Calculated properties

crystal, space group, system, functional, remark, result, lab value
tetragonal BaGaSn2Zn, No. 119, -, DFT-r2SCAN, -, heat of formation -0.43 eV atom⁻¹, -
cubic BIr2Li, No. 225, -, DFT-PBE, -, V/N 10.7 Å³ per atom, -
monoclinic O12Rb2Sr2W3, No. 5, -, DFT-r2SCAN, -, ε_inf 2.71; frequency of the softest optical mode at the Brillouin-zone center 43 cm^-1; maximum zone-center phonon frequency with LO-TO splitting 947 cm^-1, -
tetragonal LiN2Pa, No. 141, -, DFT-r2SCAN, -, V/N 13.9 Å³ per atom, -
tetragonal P2Ru2Y, No. 139, -, DFT-PBEsol, -, resistivity ρ at 300 K 18.0 uOhm cm, -
rhombohedral CsI3Sr, No. 148, -, r²SCAN+rVV10, -, crystallographic density Dx 3.83 g/cc; cohesive energy Ec 3.27 eV atom⁻¹, "CsI3Sr (Cmcm): density = 4.25 g/cm³ (single crystal, Eu-doped)"
hexagonal CaNaP2Pt2, No. 187, -, DFT-PBEsol, -, net magnetic moment μ 0.00 μB/atom, -
BaAu2(SO4)4, C2/m, -, G0W0 with spin-orbit coupling, -, theoretical VBM–CBM gap 4.68 eV, -
RbBaI3, Pnma, temperature: 250, "Boltzmann equation in PET-MAD, on a structure that the potential relaxed and DFT didn't", -, "relative coherence contribution to the lattice thermal conductivity at 250 K (BTE, machine-learned potential) 25 %; fraction of the scattering of heat-carrying phonons arising from four-phonon (4ph) processes at 250 K in a Boltzmann transport calculation with a machine learning interatomic potential (MLIP) 13 %; MFP below which phonons contribute 50% of κ_lat at 250 K (ML potential, BTE) 6.7 nm", -
monoclinic B3KNa2O6, No. 15, -, DFT-HSE06, -, theoretical direct gap Eg^dir 5.96 eV, -
rhombohedral BiMnMoTe4, No. 160, -, r²SCAN+rVV10, -, max. atomic moment 4.46 μ_B; spontaneous magnetization 0.00 T; energy advantage of parallel spin alignment over the best alternative arrangement -1.4 meV per magnetic atom, -
alpha-NaFeO2-type BiKS2, -, -, DFT-HSE06, -, heat of formation -0.83 eV atom⁻¹, -
cubic CCs2F6, No. 225, -, DFT-HSE06, without LO-TO splitting, maximum zone-center phonon frequency (no LO-TO splitting) 719 cm^-1, -
trigonal Pd2RbSe3, No. 164, -, r²SCAN+rVV10, -, V/N 26.3 Å³ per atom, -
rhombohedral AsBr3CaSn, No. 160, -, r²SCAN+rVV10, -, V/N 32.1 Å³ per atom, -
MgZnP2, P4/mmm, -, DFT-r2SCAN, -, theoretical VBM–CBM gap 0.00 eV, -